First-principles data

Q: What does r2SCAN meta-GGA give for La2Zn2Sn (P4/mbm)?
A: The Fermi-level density of states g(EF) in the presence of SOC is 0.51 per eV per atom.

Task: estimate the r2SCAN meta-GGA result for monoclinic Sr₃Ga₄Sn₂ (C2/m, no. 12).
Answer: Fermi-level density of states g(EF) in the presence of SOC 0.26 per eV per atom

Q: What does r2SCAN meta-GGA give for tetragonal PdSn₅ (I4/mcm, no. 140)?
A: The Fermi-level density of states g(EF) in the presence of SOC is 0.47 per eV per atom.

Task: estimate the r2SCAN meta-GGA result for orthorhombic Au₁₄InGe (Amm2, no. 38).
Answer: Fermi-level density of states g(EF) in the presence of SOC 0.27 per eV per atom

Q: What does r2SCAN meta-GGA give for rhombohedral CaAu₄Zn₂Al (R3̄m, no. 166)?
A: The Fermi-level density of states g(EF) in the presence of SOC is 0.32 per eV per atom.

Task: estimate the r2SCAN meta-GGA result for tetragonal La₂CoIr₄As₃ (P4̄m2, no. 115).
Answer: Fermi-level density of states g(EF) in the presence of SOC 0.44 per eV per atom

Task: estimate the r2SCAN meta-GGA result for hexagonal YAuAl (P6̄2m, no. 189).
Answer: Fermi-level density of states g(EF) in the presence of SOC 0.50 per eV per atom

Q: What does r2SCAN meta-GGA give for tetragonal UFe₂Si₂ (I4/mmm, no. 139)?
A: The Fermi-level density of states g(EF) in the presence of SOC is 0.56 per eV per atom.